According to DFT (r2SCAN), an O atom (bonded to 1 Ga and 2 Zn at 1.80 to 1.99 Å) in amorphous In-Ga-Zn oxide (In:Ga:Zn = 1:1:2) (defect-free, quenched sample 8) (remark: such values missed their lab check; a learned potential made the glass) has a C_Q (e²qQ/h) of ¹⁷O of -3.71 MHz and an asymmetry parameter η of the electric field gradient tensor of 0.65.
At the HSE06 on r2SCAN geometries level, an O atom (bonded to 4 In; 3.08 Å from the defect) at an O vacancy (charge 0; the missing O was bonded to 4 In; nearest metals In at 2.0 Å, In at 2.1 Å, In at 2.3 Å, In at 2.8 Å and In at 3.4 Å) in In$_2$O$_3$ in the amorphous phase (remark: such values missed their lab check; a learned potential made the glass; the structure isn't a minimum in HSE06; it may ionize in a larger cell) shows a C_Q (e²qQ/h) of ¹⁷O of -1.55 MHz.
According to LAK on r2SCAN geometries, an O atom (bonded to 3 In and 1 Ga; 3.52 Å from the defect) at an O vacancy (charge +2; the missing O was bonded to 3 In; nearest metals In at 2.4 Å, In at 2.6 Å, In at 2.8 Å, In at 2.8 Å and Ga at 2.9 Å) in amorphous indium gallium oxide with an atomic In:Ga ratio of 3:1 (remark: such values missed their lab check; a learned potential made the glass) has a C_Q (e²qQ/h) of ¹⁷O of 2.30 MHz.
According to HSE06 on r2SCAN geometries, an O atom (bonded to 2 In and 1 Ga; to 2 In and 2 Ga without the defect; 3.82 Å from the defect) at an O vacancy (charge +2; the missing O was bonded to 1 In, 2 Ga and 1 Zn; nearest metals Ga at 2.1 Å, Ga at 2.3 Å, In at 2.7 Å, Ga at 3.0 Å and Zn at 3.0 Å) in a-In–Ga–Zn–O with cation ratio In:Ga:Zn = 2:1:1 (remark: such values missed their lab check; a learned potential made the glass; includes a lasting rearrangement of the glass) has a C_Q (e²qQ/h) of ¹⁷O of 3.04 MHz.
According to LAK on r2SCAN geometries, an O atom (bonded to 2 In and 2 Zn; 3.64 Å from the defect) at interstitial H (charge +1; as a hydroxyl; nearest metals Zn at 2.5 Å, In at 2.6 Å, In at 2.6 Å, In at 3.0 Å and Zn at 3.2 Å) in amorphous indium zinc oxide with an atomic In:Zn ratio of 5:1 (remark: such values missed their lab check; a learned potential made the glass; the sign means little, as η is near 1) has a C_Q (e²qQ/h) of ¹⁷O of 1.63 MHz.
At the LAK on r2SCAN geometries level, an O atom (bonded to 1 In and 3 Zn; 3.36 Å from the defect) at an O vacancy (charge 0; the missing O was bonded to 2 In and 2 Zn; nearest metals In at 1.5 Å, Zn at 2.0 Å, In at 2.5 Å, Zn at 2.5 Å and Zn at 3.3 Å) in amorphous indium zinc oxide with an atomic In:Zn ratio of 1:5 (remark: such values missed their lab check; a learned potential made the glass; includes a lasting rearrangement of the glass) shows a C_Q (e²qQ/h) of ¹⁷O of -1.63 MHz.
According to LAK on r2SCAN geometries, an O atom (bonded to 1 In and 2 Ga; 2.96 Å from the defect) at an O vacancy with one H 2.1 Å away (charge -1; as H on metal; the missing O was bonded to 1 In and 2 Ga; the metals nearest to the vacant site are Ga at 1.6 Å, Ga at 1.6 Å, In at 2.3 Å, Ga at 3.5 Å and Ga at 3.8 Å) in a-In–Ga–Zn–O with cation ratio In:Ga:Zn = 2:3:1 (remark: such values missed their lab check; a learned potential made the glass; metals trap two of the electrons, and in HSE06 such forms are almost never as stable as charge +1; the sign means little, as η is near 1) has a C_Q (e²qQ/h) of ¹⁷O of 4.04 MHz.
At the HSE06 on r2SCAN geometries level, an O atom (bonded to 2 In, 1 Ga and 1 Zn; 3.28 Å from the defect) at an O vacancy (charge 0; the missing O was bonded to 2 In and 2 Zn; nearest metals In at 1.6 Å, In at 1.9 Å, Zn at 2.3 Å, Zn at 2.7 Å and Zn at 2.9 Å) in a-In–Ga–Zn–O with cation ratio In:Ga:Zn = 5:1:6 (remark: such values missed their lab check; a learned potential made the glass) shows a C_Q (e²qQ/h) of ¹⁷O of 3.55 MHz.
According to DFT (r2SCAN), an O atom (neighbours Ga at 1.86 Å (which has 4 O), Zn at 1.99 Å (4 O), Zn at 2.02 Å (3 O), Zn at 2.03 Å (5 O); 2.54 Å from the defect) at an O vacancy holding one H (charge +1; as H on metal; the missing O was bonded to 1 In, 1 Ga and 2 Zn; nearest metals Zn at 1.9 Å, Zn at 2.0 Å, Ga at 2.4 Å, In at 2.4 Å and Zn at 2.9 Å) in amorphous In-Ga-Zn oxide (In:Ga:Zn = 1:3:6) (remark: such values missed their lab check; a learned potential made the glass) has a C_Q (e²qQ/h) of ¹⁷O of -1.83 MHz and an asymmetry parameter η of the electric field gradient tensor of 0.87.
According to DFT (r2SCAN), an O atom (bonded to 1 In and 3 Zn; 3.48 Å from the defect) at an O vacancy holding one H (charge -1; as H on metal; the missing O was bonded to 4 Zn; nearest metals Zn at 1.7 Å, Zn at 1.7 Å, Zn at 1.9 Å, Zn at 2.3 Å and Zn at 3.2 Å) in amorphous In-Zn oxide (In:Zn = 1:2) (remark: such values missed their lab check; a learned potential made the glass; it may ionize in a larger cell; metals trap two of the electrons, and in HSE06 such forms are almost never as stable as charge +1) has a C_Q (e²qQ/h) of ¹⁷O of 4.79 MHz and an asymmetry parameter η of the electric field gradient tensor of 0.17.
At the DFT (r2SCAN) level, an O atom (bonded to 1 In and 2 Ga; 3.65 Å from the defect) at an O vacancy (charge +2; the missing O was bonded to 1 In and 2 Ga; nearest metals Ga at 1.8 Å, In at 2.1 Å, Ga at 2.6 Å, Ga at 3.2 Å and In at 3.3 Å) in amorphous indium gallium oxide with an atomic In:Ga ratio of 1:2 (remark: such values missed their lab check; a learned potential made the glass; includes a lasting rearrangement of the glass) shows a C_Q (e²qQ/h) of ¹⁷O of 5.10 MHz and an asymmetry parameter η of the electric field gradient tensor of 0.55.
At the LAK on r2SCAN geometries level, an O atom (bonded to 1 In and 2 Ga; 3.07 Å from the defect) at interstitial H (charge -1; as H on metal; nearest metals In at 1.7 Å, Ga at 2.7 Å, In at 2.8 Å, Ga at 2.8 Å and Ga at 3.4 Å) in amorphous indium gallium oxide with an atomic In:Ga ratio of 1:1 (remark: such values missed their lab check; a learned potential made the glass; usually not the lowest form at this charge) shows a C_Q (e²qQ/h) of ¹⁷O of 5.12 MHz.
At the DFT (r2SCAN) level, an O atom (bonded to 3 Ga; 2.93 Å from the defect) at an O vacancy holding one H (charge +1; as H on metal; the missing O was bonded to 3 Ga; nearest metals Ga at 1.9 Å, Ga at 1.9 Å, Ga at 2.2 Å, Ga at 3.2 Å and Ga at 3.4 Å) in Ga$_2$O$_3$ in the amorphous phase (remark: such values missed their lab check; a learned potential made the glass) shows a C_Q (e²qQ/h) of ¹⁷O of 6.64 MHz and an asymmetry parameter η of the electric field gradient tensor of 0.18.
At the DFT (r2SCAN) level, an O atom (bonded to 3 In; 3.83 Å from the defect) at an O vacancy (charge +2; the missing O was bonded to 3 In; nearest metals In at 2.3 Å, In at 2.4 Å, In at 2.8 Å, In at 3.6 Å and In at 3.6 Å) in a-In–Ga–Zn–O with cation ratio In:Ga:Zn = 4:1:1 (remark: such values missed their lab check; a learned potential made the glass; includes a lasting rearrangement of the glass) shows a C_Q (e²qQ/h) of ¹⁷O of 5.83 MHz and an asymmetry parameter η of the electric field gradient tensor of 0.26.
According to HSE06 on r2SCAN geometries, an O atom (bonded to 3 Ga; 3.50 Å from the defect) at an O vacancy holding one H (charge -1; as H on metal; the missing O was bonded to 1 In and 2 Ga; nearest metals In at 1.8 Å, Ga at 2.0 Å, Ga at 2.2 Å, Ga at 3.3 Å and Ga at 3.5 Å) in amorphous indium gallium oxide with an atomic In:Ga ratio of 1:5 (remark: such values missed their lab check; a learned potential made the glass; metals trap two of the electrons, and in HSE06 such forms are almost never as stable as charge +1) has a C_Q (e²qQ/h) of ¹⁷O of 5.72 MHz.
According to HSE06 on r2SCAN geometries, an O atom (bonded to 2 Ga and 1 Zn; 3.05 Å from the defect) at an O vacancy (charge 0; the missing O was bonded to 3 Ga; nearest metals Ga at 1.4 Å, Ga at 1.6 Å, Ga at 2.0 Å, Zn at 3.4 Å and Ga at 3.5 Å) in amorphous gallium zinc oxide with an atomic Ga:Zn ratio of 2:1 (remark: such values missed their lab check; a learned potential made the glass) has a C_Q (e²qQ/h) of ¹⁷O of 5.56 MHz.
At the HSE06 on r2SCAN geometries level, an O atom (bonded to 1 Ga and 3 Zn at 1.87 to 2.14 Å) in amorphous gallium zinc oxide with an atomic Ga:Zn ratio of 1:2 (quenched structure 5, no defects) (remark: such values missed their lab check; a learned potential made the glass) shows a C_Q (e²qQ/h) of ¹⁷O of 2.45 MHz.
At the DFT (r2SCAN) level, an O atom (bonded to 1 Ga and 2 Zn; 2.75 Å from the defect) at an O vacancy with one H 3.1 Å away (charge -1; as H on metal; the missing O was bonded to 3 Ga; the metals nearest to the vacant site are Ga at 1.6 Å, Ga at 2.3 Å, Ga at 2.6 Å, Ga at 3.0 Å and Zn at 3.2 Å) in a-In–Ga–Zn–O with cation ratio In:Ga:Zn = 1:4:1 (remark: such values missed their lab check; a learned potential made the glass; it may ionize in a larger cell; metals trap two of the electrons, and in HSE06 such forms are almost never as stable as charge +1; includes a lasting rearrangement of the glass) shows a C_Q (e²qQ/h) of ¹⁷O of 4.07 MHz and an asymmetry parameter η of the electric field gradient tensor of 0.32.
According to DFT (r2SCAN), an O atom (bonded to 5 In at 2.16 to 2.60 Å) in amorphous In-Ga oxide (In:Ga = 2:1) (defect-free, quenched sample 3) (remark: such values missed their lab check; a learned potential made the glass) has a C_Q (e²qQ/h) of ¹⁷O of 1.92 MHz and an asymmetry parameter η of the electric field gradient tensor of 0.36.
At the DFT (r2SCAN) level, an O atom (bonded to 2 In and 1 Zn; to 3 In without the defect; 2.20 Å from the defect) at an O vacancy holding one H (charge +1; as H on metal; the missing O was bonded to 1 In and 3 Zn; nearest metals In at 1.8 Å, Zn at 2.1 Å, Zn at 2.2 Å, Zn at 2.2 Å and In at 3.3 Å) in amorphous indium zinc oxide with an atomic In:Zn ratio of 1:3 (remark: such values missed their lab check; a learned potential made the glass) shows a C_Q (e²qQ/h) of ¹⁷O of 3.52 MHz and an asymmetry parameter η of the electric field gradient tensor of 0.31.
According to DFT (r2SCAN), an O atom (bonded to 2 Ga and 2 Zn; 3.35 Å from the defect) at an O vacancy (charge 0; the missing O was bonded to 2 Ga and 1 Zn; nearest metals Ga at 1.4 Å, Zn at 1.8 Å, Ga at 2.0 Å, Zn at 3.1 Å and Zn at 3.2 Å) in amorphous gallium zinc oxide with an atomic Ga:Zn ratio of 1:1 (remark: such values missed their lab check; a learned potential made the glass) has a C_Q (e²qQ/h) of ¹⁷O of 3.64 MHz and an asymmetry parameter η of the electric field gradient tensor of 0.64.
According to HSE06 on r2SCAN geometries, an O atom (bonded to 1 In and 2 Ga; to 1 In, 2 Ga and 1 Zn without the defect; 3.29 Å from the defect) at an O vacancy with one H 2.3 Å away (charge +1; as H on metal; the missing O was bonded to 1 In, 1 Ga and 1 Zn; the metals nearest to the vacant site are In at 2.1 Å, Zn at 2.4 Å, Ga at 3.3 Å, In at 3.5 Å and Zn at 3.7 Å) in underdense amorphous InGaZnO$_4$ of density 5.24 g/cm³ (remark: such values missed their lab check; a learned potential made the glass; includes a lasting rearrangement of the glass) has a C_Q (e²qQ/h) of ¹⁷O of 4.28 MHz.
According to DFT (r2SCAN), an O atom (bonded to 3 In and 1 Zn; 3.17 Å from the defect) at an O vacancy (charge +2; the missing O was bonded to 2 In and 1 Zn; nearest metals In at 2.2 Å, In at 2.3 Å, Zn at 2.5 Å, Zn at 2.9 Å and Ga at 3.5 Å) in a-In–Ga–Zn–O with cation ratio In:Ga:Zn = 2:1:2 (remark: such values missed their lab check; a learned potential made the glass) has a C_Q (e²qQ/h) of ¹⁷O of 2.35 MHz and an asymmetry parameter η of the electric field gradient tensor of 0.83.
According to DFT (r2SCAN), an O atom (bonded to 2 In and 2 Zn; 2.57 Å from the defect) at an O vacancy holding two H (charge +2; as one H on metal and a hydroxyl; the missing O was bonded to 4 In; nearest metals In at 2.1 Å, In at 2.3 Å, In at 2.3 Å, In at 2.7 Å and Zn at 3.7 Å) in amorphous indium zinc oxide with an atomic In:Zn ratio of 2:1 (remark: such values missed their lab check; a learned potential made the glass) has a C_Q (e²qQ/h) of ¹⁷O of 3.52 MHz and an asymmetry parameter η of the electric field gradient tensor of 0.54.
According to HSE06 on r2SCAN geometries, an O atom (bonded to 1 In and 2 Ga; 2.96 Å from the defect) at an O vacancy holding one H (charge -1; as H on metal; the missing O was bonded to 2 Ga and 1 Zn; nearest metals Ga at 1.6 Å, Zn at 1.7 Å, Ga at 1.9 Å, Ga at 2.9 Å and Zn at 3.4 Å) in a-In–Ga–Zn–O with cation ratio In:Ga:Zn = 1:3:2 (remark: such values missed their lab check; a learned potential made the glass; it may ionize in a larger cell; metals trap two of the electrons, and in HSE06 such forms are almost never as stable as charge +1) has a C_Q (e²qQ/h) of ¹⁷O of 4.84 MHz.
At the DFT (r2SCAN) level, an O atom (bonded to 1 In, 1 Ga and 1 Zn; 3.23 Å from the defect) at an O vacancy (charge 0; the missing O was bonded to 2 In and 2 Ga; nearest metals Ga at 1.7 Å, Ga at 1.8 Å, In at 2.0 Å, In at 2.4 Å and In at 3.5 Å) in a-In–Ga–Zn–O with cation ratio In:Ga:Zn = 3:2:1 (remark: such values missed their lab check; a learned potential made the glass; includes a lasting rearrangement of the glass) shows a C_Q (e²qQ/h) of ¹⁷O of 4.66 MHz and an asymmetry parameter η of the electric field gradient tensor of 0.36.
At the HSE06 on r2SCAN geometries level, an O atom (bonded to 3 Ga; 3.79 Å from the defect) at interstitial H (charge +1; as a hydroxyl; nearest metals Ga at 2.4 Å, Ga at 2.4 Å, Ga at 2.6 Å, Zn at 2.7 Å and Zn at 3.1 Å) in amorphous gallium zinc oxide with an atomic Ga:Zn ratio of 5:1 (remark: such values missed their lab check; a learned potential made the glass) shows a C_Q (e²qQ/h) of ¹⁷O of 4.36 MHz.
At the HSE06 on r2SCAN geometries level, an O atom (bonded to 1 In and 2 Ga; 3.39 Å from the defect) at interstitial H (charge -1; as H on metal; nearest metals In at 1.7 Å, Ga at 2.5 Å, Ga at 3.1 Å, Ga at 3.1 Å and In at 3.2 Å) in a-In–Ga–Zn–O with cation ratio In:Ga:Zn = 1:2:1 (remark: such values missed their lab check; a learned potential made the glass; usually not the lowest form at this charge) shows a C_Q (e²qQ/h) of ¹⁷O of 6.05 MHz.